crystal, space group, theory, remark, resistivity from phonons at 300 K (in the basal plane) [μΩ cm], resistivity from phonons at 300 K (along c) [μΩ cm], electron-phonon coupling constant λ, electrons' mean free path at 300 K [nm]
TiAl2, "P6_3/mmc, hexagonal", PBEsol, doubtful, 41.02, 26.81, 0.121, 12.43